Calculated properties

## non-crystalline In-Zn oxide of metal composition In:Zn = 5:1, O atom (bonded to 4 In at 2.13 to 2.31 Å), quenched structure 5, no defects
r²SCAN with semicore states results
remark: such values missed their lab check; a learned potential made the glass
¹⁷O NMR quadrupolar coupling parameter C_Q: 3.50 MHz

## ordered Hf0.5Zr0.5O2 (Pc, No. 7), Sr-W pair (Sr_Hf–W_Hf), polar orthorhombic phase, Hf and Zr in alternate (001) planes, charge -2, spin 1, about C1 symmetry, nucleus: Zr with 7 O at 2.04 to 2.25 Å, 3.43 Å from the atom with the most spin
HSE06 results
remark: hardly checked against measurements for such a metal; the isotropic part lacks core polarization
anisotropic component (A∥ − A_iso)/2 of the ⁹¹Zr hyperfine tensor: 0.28 MHz

## Zn impurity at the Σ5 (310)[001] symmetric tilt grain boundary in face-centered cubic Al, one impurity atom per 1.01 nm²
PBEsol results
remark: the same calculation in r2SCAN missed its lab check
impurity segregation energy from substitutional solution in bulk aluminum, energetically most favourable site (negative if bound): -0.15 eV

## Ru(0001), with a quarter layer of O in hcp hollows (2×2), band of the C-C stretch of CH bonded to two C and Ru (mixed with the bend of CH bonded to two C and Ru; the 2nd highest in wavenumber of 4 such; 2 modes per cell) at the reacting site after the step RuCp2 → Ru(C5H5)* + C5H5*, in-plane cell area of 1.0 nm²
r²SCAN+rVV10 results
remark: such values missed their lab check in r2SCAN+rVV10; the product may have lower forms
harmonic wavenumber of the lowest mode in the band: 1315 cm^-1
harmonic frequency ω of the band's highest-frequency mode: 1321 cm^-1

## corundum (aluminum oxide), Pd on the Al site, charge -1, spin 1, about C3 symmetry, nucleus: Al with 6 O at 1.89 to 1.95 Å, 2.68 Å from the atom with the most spin
PBEsol on HSE06 geometries results
aluminum-27 nuclear quadrupole coupling eQV_zz/h: 2.00 MHz
net spin within the atom's Voronoi cell: -0.003 electrons

## rhombohedral bismuth telluride, Ta on the Bi site
r²SCAN+rVV10 results
Q_Bader(Ta), q = +2: 1.57 e
Q_Bader(Ta), q = +1: 1.45 e
Q_Bader(Ta), q = 0: 1.30 e

## gas-phase dissociative electron attachment e⁻ + NbF4(NHtBu) → NbF3(NHtBu) + F⁻
ωB97M-V//ωB97X-D3(BJ) results
remark: not checked against measurements
thermochemical threshold at 0 K: 1.86 eV

## O dangling bond (backed by two Hf) near the interface of amorphous HfO2 on monolayer MoS2, 1.2 Å into the amorphous HfO2 from interface 1, total charge 0, reaction: O-H → bare O + H on a nearby anion
HISS results
remark: one path at one site in one model; not checked against measurements
forward energy barrier: 0.97 eV

## gas-phase dissociative ionization e⁻ + Hf(OMe)4(py) → Hf(OMe)3(py) + OCH3⁺ (rearranged) + 2 e⁻, py: pyridine
ωB97M-V//ωB97X-D3(BJ) results
remark: not checked against measurements
thermochemical threshold at 0 K: 11.52 eV

## interfacial diffusion of Al at the Cu(111)/Ti(0001) coincidence interface, 4:3 coincidence cell, rotation angle 30°, Ti strained by -0.6% and -0.6%
RPBE results
remark: the same calculation in r2SCAN missed its lab check; an idealized interface; may depend on the cell's width
E_segr vs the solute in its ground-state site in bulk Cu (<0 = bound): -0.05 eV

## alpha-gallium(III) oxide, P on the O site, defect charge +5, off-center P resembling an interstitial next to a vacancy, scattering by free carriers excluded, 1e20 defects per cm³
PBEsol (partly with r²SCAN force constants) + T-matrix and Boltzmann transport results
remark: the same calculation in r2SCAN missed its lab check on dopants that give free carriers; the defect's scattering is probably a little low
average rate of phonon scattering by defects at 1.5 THz from bond-stiffness changes alone: 29 ns⁻¹
average rate of phonon scattering by defects at 2 THz from bond-stiffness changes alone: 120 ns⁻¹
average rate of phonon scattering by defects at 3 THz from bond-stiffness changes alone: 350 ns⁻¹
average rate of phonon scattering by defects at 4 THz from bond-stiffness changes alone: 230 ns⁻¹
average rate of phonon scattering by defects at 6 THz from bond-stiffness changes alone: 250 ns⁻¹
average rate of phonon scattering by defects at 8 THz from bond-stiffness changes alone: 250 ns⁻¹

## an O vacancy with added SH near the interface of amorphous SiO2 on amorphous InGaZnO4, 0.8 Å into the amorphous InGaZnO4 from interface 1
HSE06 results
remark: one site in one model; the passivant doesn't stay bonded at the defect
net magnetic moment (spin only) in charge state +4: 1 μ_B
largest Hirshfeld atomic magnetic moment, on S, in charge state +4: 0.70 μ_B

## diamond cubic Si (Fd-3m), Au on Si's site next to C on Si's site, in its lowest form at each charge
DD-r²SCAN results
defect relaxation volume for q = 0: -21.8 Å^3
biaxial strain coefficient of the defect formation energy ((001) plane, tensile positive), lowest value over all orientations, charge state 0: 142 meV/%
maximum dE_f/dε over defect orientations for biaxial tensile strain in the (001) plane, charge state 0: 228 meV/%
strain sensitivity of the defect formation energy under [110] uniaxial tensile stress, signed minimum over orientations (q = 0): 21 meV/%
highest slope of formation energy vs. tensile strain among defect orientations, uniaxial stress along [110], charge 0: 188 meV/%

## SnSSe (S-Sn-Se from the top) on PtSe2 halfway between AbC AbC and AbC BcA stacking, stacking notation starts at the bottom, capitals mark anions, common in-plane lattice imposed on the layers
HSE06-D3(BJ) on r²SCAN+rVV10 geometries results
remark: not checked against measurements; sensitive to the layer spacing, which this method didn't relax
E − E(AbC AbC): 31.91 meV per unit cell

## hydroxylated monoclinic HfO2(001), with 7.6 bridging OH per nm², surface Hf atom (bonded to 6 O, and to F of the adsorbate; 1.1 Å below the adsorbate-free surface's top heavy atom) beside reacted ClF3 (split into ClF2 (on Hf and O) and F (on Hf)), coverage 0.95 per nm²
r²SCAN ΔSCF on r²SCAN+rVV10 geometries results
remark: its lab check passed, but had no case like this; its calibration, in a metal, may not carry over; other products may be lower; less sure for a transition metal in a compound
Hf 4f7/2 binding energy (referenced to the vacuum level of the adsorbate-free surface, calibrated to one measured line): 22.06 eV

## gaseous Co(OAc)3, name: tris(acetato)cobalt
ωB97X-D3(BJ) results
zero-point energy correction: 4.309 eV

## silicon carbide (P63mc, No. 186), C-site F impurity at the basal 90° Shockley partial dislocation with Si core, 4H polytype, Burgers vector 1/3⟨1-100⟩, line along ⟨11-20⟩, glide plane (0001), core structure: glide set, with the single-period reconstruction, one defect per 12.3 Å of line
r2SCAN results
remark: this method missed its lab check in Si; the clean core has a lower form, which was corrected for
Eb to the dislocation (Eb > 0 attractive), EF − E_VBM = 0.51 eV: 1.80 eV
Eb to the dislocation (Eb > 0 attractive), EF − E_VBM = 2.07 eV: 2.86 eV

## Pb-doped In2O3 (Ia-3, 4.8×10²⁰ cm⁻³, 1.56% of In sites substituted), charge-neutral periodic doping, site bonded to 6 oxygen atoms, cell fixed to the undoped r2SCAN lattice, dopant site symmetry 2, no spin-orbit interaction
r2SCAN results
remark: not checked against measurements; another form is close in energy, and other methods may prefer it
Fermi level relative to the conduction band minimum in the rigid-band model of the undoped host with the same number of electrons: 0.845 eV
D(EF) for rigid bands of the pure host at matched electron density: 1.1e+21 per eV per cm³

## α-cristobalite SiO2(101) slab bearing 4.9 single silanols (≡Si-OH) per square nanometer of surface, band of the Si-O stretch of OH bonded to Hf and Si (mixed with the Hf-O stretch of O bonded to Hf and La; one mode per cell) at the reacting site after the step La-O-H* + HfCl4 → La-O-HfCl3* + HCl (earlier: LaCp3 binds at O-H and loses Cp as CpH, then H2O replaces the grafted group's Cp with OH, releasing CpH (twice)), in-plane cell area of 1.6 nm²
r²SCAN+rVV10 results
remark: not checked against measurements; the product may have lower forms
absolute IR intensity A per cell (E-field perpendicular to the surface): 27 km/mol

## amorphous In-Ga oxide (In:Ga = 3:1), O atom (bonded to 4 In at 2.15 to 2.33 Å), defect-free, quenched sample 7
r²SCAN with semicore states results
remark: such values missed their lab check; a learned potential made the glass; the sign means little, as η is near 1
¹⁷O NMR quadrupolar coupling parameter C_Q: 1.62 MHz

## cubic Y2O3 (Ia-3), Si on Y's site next to a vacancy of O, charge +2, spin 1/2, on the Y site with 6 O at a mean 2.28 Å, about C1 symmetry, nucleus: O with 4 Y at 2.19 to 2.34 Å, 2.19 Å from the atom with the most spin
HSE06 results
Fermi contact hyperfine coupling a_iso of ¹⁷O: -19.7 MHz
anisotropic part b of the ¹⁷O hyperfine interaction (A∥ = a_iso + 2b): -4.60 MHz
net spin within the atom's Voronoi cell: 0.072 electrons
s-projected spin magnetization within the atom's PAW sphere: 0.002 electrons
PAW-sphere p spin population of the atom: 0.020 electrons

## Mg-doped m-HfO2 (P21/c), 6.25 cat% Mg, with 3.12% compensating O vacancies, εxx = εyy = -2% referred to the polar phase's (111) plane, this phase's own lowest-energy orientation, one SQS realization, Hf30Mg2O62
LDA results
remark: not checked against measurements; the monoclinic phase is strongly distorted
relative energy with respect to the ferroelectric Pca2_1 film: -0.2 meV per formula unit

## aqueous-phase scission of the silicon–germanium bond in SiH2(GeH3)-GeH3 (a molecular model for SiGe) by the OH⁻ ion, associative path, 1 extra explicit water, 1 M etchant
r²SCAN-D4/SMD//B3LYP-D4 results
remark: this method missed its lab check; the change with temperature is unreliable; with so few waters the barrier may be far off; ωB97M-V's barriers for Ge and SiGe are far above those from measured etch rates
log10 k (Eyring, per bond, k in s⁻¹, 80 °C, 1 M etchant): 6.1

## Mo(110)-(2×1)-O surface, 0.5 ML O in threefold hollows, band of the antisymmetric deformation of CH3 bonded to N (3 modes per cell) at the reacting site after the step SiMe3(NMe2) → SiMe3* + NMe2*, in-plane cell area of 1.1 nm²
rev-vdW-DF2 results
remark: such values missed their lab check in r2SCAN+rVV10; the product may have lower forms
intensity-weighted ⟨ν̃_harm⟩: 1434 cm^-1